## Fe1 Ni3 Pt4 in I4/mmm
DFT-r2SCAN results
mean Bader basin volume (Fe): 9.3 Å³
mean Bader basin volume (Ni): 10.1 Å³
mean Bader basin volume (Pt): 16.7 Å³

## Ge1 Ru1 Y2 in P2₁/m
DFT-r2SCAN results
mean Bader basin volume (Y): 16.8 Å³
mean Bader basin volume (Ru): 28.4 Å³
mean Bader basin volume (Ge): 27.1 Å³